DFT results

AgCuHf2K2S6 (#38) | vdW-DF-C09 (remark: doubtful: it includes the strain energy of another functional's geometry) | energy of mixing ΔE_mix (reference states: KCuHfS3 and KAgHfS3, both in space group Cmcm) 2.193 meV atom⁻¹